formula; space group; system; theory; remark; result
GaBaSbF; P4/nmm; neutral N interstitial defect, 32 atoms/cell; r2SCAN meta-GGA; doubtful; DOS within ~0.4 eV of EF 0.154 states/eV per atom
Mg4Ca3 (0001); P6_3/m; thickness t = 10.9 Å; r2SCAN meta-GGA; -; "nearest-neighbor distance averaged over all atoms 3.335 Å; height difference between the highest and lowest nuclei in the film 8.430 Å; shortest interatomic distance 3.209 Å"